DFT results

WS2 (dopant: Ta, doping density: 10^20/cm³, growth: 900 °C at anion share 0.6) was studied in r²SCAN (remark: in holes, at the solubility limit), where its log10 of the doping limit per cm³ equals 20.69.
4H-SiC, doped with 10^18.34 cm⁻³ Al, grown at 1500 °C with anion share 1 was studied in r²SCAN (remark: in holes, at the solubility limit), where its log10 of the doping limit per cm³ equals 19.29.